| Compound | System | Theory | Remark | Minimum Mo–Mo bond length [angstrom] | d_max(Mo–Mo) [angstrom] | Shortest Mo–C bond length to the adsorbate [angstrom] | Length of the longest molybdenum–carbon bond to the adsorbed species [angstrom] | Mo–Ni bond length to the adsorbate [angstrom] |
|---|---|---|---|---|---|---|---|---|
| Mo(110) (clean surface) | surface Mo atom (bonded to 10 Mo, and to 2 C and Ni of the adsorbate; 0.1 Å above the adsorbate-free surface's top heavy atom; one of 2 alike) beside reacted NiCp2 (split into C10H9Ni (on Mo) and H (on Mo)), surface coverage 0.89 nm⁻² | r2SCAN+rVV10 | other products may be lower | 2.71 | 3.20 | 2.39 | 2.44 | 2.75 |